Simulation summary

Crystal & Symmetry & Case & Theory & Remark & Result \\
\hline
TiO$_{2}$(101) (anatase, clean surface) & - & C atom (bonded to 3 H and C; one of 2 alike) of intact adsorbed iPrOH, 0.86 nm⁻² coverage & r2SCAN ΔSCF on r2SCAN+rVV10 geometries & not checked against measurements & C 1s core-level shift (CLS) relative to C bonded to 3 H and C in gas-phase iPrOH, averaged over 2 such atoms -0.34 eV; initial-state part of the C 1s shift (relative to C bonded to 3 H and C in gaseous iPrOH, a mean over 2 such atoms) 0.78 eV; final-state (screening) part of the C 1s shift (relative to C bonded to 3 H and C in gaseous iPrOH, a mean over 2 such atoms) -1.12 eV \\
outward diffusion of N at the stepped Rh(211) surface & - & the most weakly bound atom of an adsorbed layer of 9.9 N atoms/nm² (7 per cell), with the others left on the surface, from its most stable site 2.15 to 4.3 Å deep to that up to 2.15 Å deep & r2SCAN+rVV10 + harmonic transition-state theory on rescaled rev-vdW-DF2 geometries and vibrations & not checked against measurements; the slab may have a lower magnetic state; metastable, as a structure with another adatom moved lies lower; a whole plane shifted sideways, so it may depend on the slab's size & base-10 logarithm of the rate constant in s⁻¹ at 200 °C 3.1; base-10 logarithm of the rate constant in s⁻¹ at 300 °C 4.8; base-10 logarithm of the rate constant in s⁻¹ at 400 °C 6.1 \\
gas-phase dissociation Mn(OH)(Me-amd)⁻ → Mn(OH) + Me-amd⁻ & - & Me-amd: N,N'-dimethylacetamidinato & ωB97M-V//ωB97X-D3(BJ) & not checked against measurements; spin-contaminated & dissociation energy D_0 2.29 eV \\
magnesia (MgO) & Fm-3m & pair made of a substitutional boron impurity at the magnesium site and an oxygen vacancy defect ($\mathrm{B_{Mg}}$–$\mathrm{Vac_{O}}$), charge +2, spin 1/2, about Cs symmetry, nucleus: O with 6 Mg at 2.06 to 2.17 Å, 3.67 Å from the atom with the most spin, mean of 2 alike & hybrid DFT (HSE06) & - & smallest-magnitude principal value of the ¹⁷O hyperfine tensor -13.9 MHz; principal component of A(¹⁷O) with the second-largest magnitude -13.9 MHz; oxygen-17 hyperfine interaction tensor eigenvalue farthest from zero -22.4 MHz; core contribution to the ¹⁷O Fermi contact term 1.94 MHz \\
O interstitial in an amorphous In-Zn mixed oxide (In:Zn = 5:1 by moles of metal) & - & where, in charge state 0, a peroxide bond joins an O lying 2.26 and 2.33 Å from two In atoms to an O lying 2.06 Å from Zn and 2.29 and 2.36 Å from two In atoms & HSE06 (relaxed in HSE06) & a learned potential made the glass; not checked against measurements, and a related check on crystals missed; one site in one model; includes a lasting rearrangement of the glass; a lower form of another sort isn't counted & U_eff -0.87 eV \\
aluminum (Al) & Fm-3m & interstitial bromine ($\mathrm{Br_{i}}$), ground-state configuration, Br adjacent to 4 Al, Br$_{2}$ gas as the Br reservoir & r2SCAN+rVV10 on rescaled r2SCAN geometries & not checked against measurements; the small cell strains the interstitial, raising its energy & E$_{sol}$ (no ZPE) 4.71 eV; dissolution energy with r2SCAN zero-point correction 4.74 eV \\
the reaction SiH3SiHSiH3* → SiH3SiH* + SiH3* on Si-terminated TiSi(210) (axes b < c < a) & - & - & harmonic transition-state theory on optB88-vdW//rev-vdW-DF2 & the same calculation in rev-vdW-DF2 missed its lab check on barriers & base-10 logarithm of the per-site reverse rate constant in s⁻¹ at 300 °C and unit coverages 10.1 \\
tungsten carbide (WC) & P-6m2 & Be in solid solution, element-rich limits at μ$_{i}$ = μ$_{i}$(pure element) or where a vacancy formation energy reaches zero, other compounds neglected & optB86b-vdW on r2SCAN geometries & the same calculation in r2SCAN missed its lab check & activation energy for C-vacancy-mediated diffusion at equilibrium under W-rich conditions, referenced to the most stable site 7.16 eV; equilibrium E$_{a}$ for C-vacancy-assisted diffusion from the ground-state site, C-rich 8.14 eV \\
α-quartz silicon dioxide & - & pair made of a substitutional aluminum impurity at the silicon site and interstitial lithium ($\mathrm{Al_{Si}}$–$\mathrm{Li_{i}}$), charge +1, spin 1/2, about C1 symmetry, nucleus: O with 2 Si at 1.59 to 1.64 Å, 2.58 Å from the atom with the most spin & hybrid DFT (HSE06) & HSE06, which gave the structure, may spread the hole too far & smallest-magnitude principal value of the ¹⁷O hyperfine tensor 6.14 MHz; principal component of A(¹⁷O) with the second-largest magnitude 6.41 MHz; oxygen-17 hyperfine interaction tensor eigenvalue farthest from zero -18.1 MHz; core contribution to the ¹⁷O Fermi contact term 6.57 MHz \\
wurtzite aluminum nitride & P6$_{3}$mc & pair made of a substitutional boron impurity at the aluminum site and a substitutional yttrium impurity at the aluminum site ($\mathrm{B_{Al}}$–$\mathrm{Y_{Al}}$), charge -1, spin 1/2, about Cs symmetry, nucleus: Al with 4 N at 1.89 to 1.92 Å, 3.13 Å from the atom with the most spin, mean of 2 alike & PBEsol on HSE06 geometries & - & ²⁷Al quadrupolar coupling constant -2.40 MHz; N↑ − N↓ in the atom's Voronoi cell 0.018 electrons \\
the reaction COOH* → CO2* + H* on Al-terminated D023-ZrAl3(110) & - & - & harmonic transition-state theory on optB88-vdW//rev-vdW-DF2 & the same calculation in rev-vdW-DF2 missed its lab check on barriers & log10(k$_{f}$/s⁻¹) at 200 °C 1.6; log10(k$_{f}$/s⁻¹) at 300 °C 3.6; log10(k$_{f}$/s⁻¹) at 400 °C 5.0; base-10 logarithm of the per-site reverse rate constant in s⁻¹ at 300 °C and unit coverages 1.1 \\
calcium fluoride (CaF$_{2}$) & Fm-3m & interstitial silver ($\mathrm{Ag_{i}}$), at the chemical-potential limit giving the lowest formation energy, Δμ(Ag) = 0 eV (elemental reference) & r2SCAN with HSE06 band edges & a lower state may be missing; the guest may have taken a host atom's site; not checked against measurements & E$_{f}$(q = -1, E$_{F}$ = E$_{VBM}$) 13.20 eV \\
diamond cubic silicon & Fd-3m & pair made of substitutional aluminum and substitutional zinc ($\mathrm{Al_{Si}}$–$\mathrm{Zn_{Si}}$), lowest-energy configuration for each charge state & hybrid DFT (HSE06) & - & ΔV$_{rel}$ (q = -1, E$_{F}$ = E$_{V}$) 8.5 Å3; relaxation volume for q = -1, E$_{F}$ at the CBM 11.4 Å3; sensitivity of the defect formation energy to biaxial tensile strain in the (001) plane, charge state -1, electron chemical potential at the VBM -66 meV/%; rate of change of the formation energy with uniaxial-stress tensile strain along [110], q = -1, Fermi energy at the valence band edge, lowest value over orientations -81 meV/%; upper limit over orientations of the formation energy vs. tensile strain slope, uniaxial stress along [110], charge -1, Fermi energy at the valence band edge 19 meV/% \\
zinc-blende gallium(III) arsenide & - & pair made of a substitutional sulfur impurity at the arsenic site and a substitutional tin impurity at the gallium site ($\mathrm{S_{As}}$–$\mathrm{Sn_{Ga}}$), lowest-energy configuration for each charge state & DFT (r2SCAN) & the pair may not be bound & charge-state transition level (2+/0) referenced to the VBM 0.64 eV; dε(+2/0)/dP, referenced to the VBM -2 meV/GPa; pressure coefficient of E$_{C}$ − ε(+2/0) 113 meV/GPa \\
titanium diboride (TiB$_{2}$) & P6/mmm & vacancy-mediated migration of magnesium, Ti-site species + V_Ti pair, chemical-potential range cut off by elemental precipitation or spontaneous vacancies, stability against other compounds not imposed & optB86b-vdW on r2SCAN geometries & the same calculation in r2SCAN missed its lab check; may not be converged with the cell's size; diffusion in real samples may be far faster & diffusion activation energy at the equilibrium vacancy concentration under Ti-rich conditions 11.06 eV; diffusion activation energy at the equilibrium vacancy concentration under B-rich conditions 7.77 eV \\
β-gallium(III) oxide & C2/m & substitutional cerium impurity at the gallium site ($\mathrm{Ce_{Ga}}$), q = +1 defects on Ga(oct) sites at 1E20/cm³, excl. free-carrier scattering, directional avg. & HSE06 (partly with r2SCAN force constants) + T-matrix and Boltzmann transport & the same calculation in r2SCAN missed its lab check on dopants that give free carriers & LTC at 300 K with the defect modelled solely by its mass difference ΔM 15.1 W m⁻¹ K⁻¹ \\